Formula, Symmetry, Method, Remark, Result
SrPbSSe, "R3m, no. 160", hybrid DFT (HSE06), -, theoretical electronic band gap 2.30 eV
TiZrV₂N₄, "P3m1, no. 156", DFT (PBEsol), -, frequency of the lowest Γ-point optical mode (negative values denote imaginary frequencies) 139.7 cm^-1; basal-plane ρ_e-ph at 300 K 67.44 μΩ·cm; ρ_ph(300 K) along c 35.58 μΩ·cm; EPC constant λ 0.827; electronic mean free path ℓ at 300 K 2.615 nm
CaMg₂Se₃, "Immm, no. 71", DFT (PBEsol), without LO-TO splitting, highest-frequency Γ mode without LO–TO splitting 245 cm^-1
ZrMoN2, P312, DFT (PBEsol), -, average volume per atom 10.8 A^3/atom